| crystal | system | theory | remark | result |
|---|---|---|---|---|
| H-transfer step from adsorbed CHCHO to the Rh(211) surface, CHCHO* → CHCO* + H* | - | rev-vdW-DF2 | this method missed its lab check | activation barrier from the adsorbed reactant 0.81 eV |
| the reaction CCHCH2CO* → CCHCHCO* + H* on Ru(0001) | - | optB88-vdW//rev-vdW-DF2 | the same calculation in rev-vdW-DF2 missed its lab check | activation barrier from the adsorbed reactant 0.39 eV |
| HCOOH(ads) → COOH(ads) + H(ads) on Mo(110) at an O precoverage of 10.7 nm⁻² | 1.12 nm² cell | r2SCAN+rVV10//rev-vdW-DF2 | the same calculation in rev-vdW-DF2 missed its lab check on clean surfaces' barriers; the layer rearranges into a lower form than its reference; the layer has a lower arrangement that the search missed; the barrier may be far too high, as the path may not begin at the reactant's lowest pose; counts from the reactant's rearranged layer; the top may be too high, as its layer is in a higher form than the reactant's | activation barrier from the adsorbed reactant 0.74 eV; reverse activation barrier from the separately adsorbed products 1.50 eV |